DFT results

When Ba15VP48 in P1 is calculated with r2SCAN+rVV10, the ρ$_{calc}$ is 3.78 g/cm³, the formation energy with respect to competing phases is 56 meV/atom and the cohesive energy per atom is 4.03 eV atom⁻¹. We ran r²SCAN on rhombohedral Sn$_4$Ti$_6$Zr in R$\bar{3}$m and found that its ρ$_{calc}$ is 6.61 g/cm³, its formation energy with respect to competing phases is -11 meV/atom, its cohesive energy per atom is 4.70 eV atom⁻¹ and its N(E$_F$) is 0.58 per eV per atom. We ran r²SCAN on Nd2Sn2O7 in P21/c and found that its ρ$_{calc}$ is 6.73 g/cm³ and its formation energy with respect to competing phases is 196 meV/atom. When monoclinic PdCuTe$_4$ in P2/m is calculated with r²SCAN, the ρ$_{calc}$ is 7.66 g/cm³, the formation energy with respect to competing phases is 32 meV/atom, the cohesive energy per atom is 3.01 eV atom⁻¹ and the N(E$_F$) is 0.46 per eV per atom.